Computed values

Compound, Space group, System, Method, Remark, Result
wurtzite aluminium nitride, P63mc, "B-vacancy pair (BAl–VN), charge 0, spin 1/2, about Cs symmetry, nucleus: N with 1 B at 1.60 Å and 3 Al at 1.90 to 1.94 Å, 1.6 Å from the atom with the most spin", r²SCAN on HSE06 geometries, -, ¹⁴N quadrupole coupling constant e²qQ/h 1.37 MHz; site spin magnetisation (Voronoi-cell integration) 0.043 electrons
β-trisilicon tetranitride, -, "Hg replacing Si (HgSi), charge -3, spin 1/2, about Cs symmetry, nucleus: N with 2 Si at 1.64 Å and 1 Hg at 2.42 Å, 2.42 Å from the atom with the most spin, mean of 2 alike", r²SCAN on HSE06 geometries, this charge is never the stable one, ¹⁴N quadrupole coupling constant e²qQ/h -1.61 MHz; site spin magnetisation (Voronoi-cell integration) 0.037 electrons
cubic boron nitride, -, "Mg-H pair (Mg_B–H_i), charge +1, spin 1/2, about Cs symmetry, nucleus: N with 3 B at 1.50 to 1.52 Å and 1 Mg at 1.83 Å, 2.99 Å from the atom with the most spin, mean of 2 alike", r²SCAN on HSE06 geometries, probably depends on the cell's size, ¹⁴N quadrupole coupling constant e²qQ/h -2.99 MHz; site spin magnetisation (Voronoi-cell integration) 0.047 electrons
wurtzite GaN, P63mc, "As on N's site next to F on N's site, charge +1, spin 1/2, about C1 symmetry, nucleus: N with 4 Ga at 1.92 to 1.96 Å, 3.37 Å from the atom with the most spin, mean of 2 alike", PBEsol on HSE06 geometries, "this charge is never the stable one; the sign means little, as η is near 1", ¹⁴N quadrupole coupling constant e²qQ/h -0.31 MHz
Si2N2O, Cmc21, "vanadium (V, which isn't a vacancy) on Si's site, charge -2, spin 3/2, about C1 symmetry, nucleus: N with 2 Si at 1.65 Å and 1 V at 2.05 Å, 2.05 Å from the atom with the most spin", r²SCAN on HSE06 geometries, -, ¹⁴N quadrupole coupling constant e²qQ/h 1.19 MHz; site spin magnetisation (Voronoi-cell integration) 0.061 electrons